Calculated properties

crystal & symmetry & system & method & remark & result \\
\hline
tetragonal LaIrGe & I4₁md & -1.6% strain applied along the [001] axis & PBEsol & - & volume 22.1 Å³ per atom \\
Sc2SSeTe & R3m & - & HSE06 & - & computed band gap 1.68 eV \\
hexagonal In₂SeS & P6̄m2 & - & PBE+D3(BJ) & without LO-TO splitting & highest zone-center phonon 273 cm⁻¹ \\
CdMnO2 & R-3m & -2.4% biaxial strain in the (0001) plane & AM05 & doubtful & density of states within about 0.2 eV of the Fermi level 0.193 states/eV per atom; spin polarisation near the Fermi level 83.41 % \\
monoclinic HfNbV₂O₈ & P2 & spin polarisation off & r2SCAN & doubtful: it includes the strain energy of another functional's geometry & energy relative to the ferromagnetic start 657.9 meV per V atom \\
cubic CsKTeCl₆ & F4̄3m & +4.5% biaxial (111) strain at constant perpendicular cell length & PBE & doubtful & electron effective mass 0.78 electron masses \\
orthorhombic Co₃Ni₂Si₁₀ & Immm & - & SevenNet-l3i5 (machine-learned potential) & - & shear modulus (Hill average) 34.65 GPa; Young's modulus (Hill average) 97.57 GPa; Poisson's ratio (Hill average) 0.408; longitudinal speed of sound in a polycrystal 6.737 km/s; transverse speed of sound in a polycrystal 2.655 km/s; elastic Debye temperature 381.4 K \\
tetragonal W₃MoO₁₂ & P4 & -2% (001) biaxial strain & r2SCAN+rVV10 & - & volume 12.9 Å³ per atom \\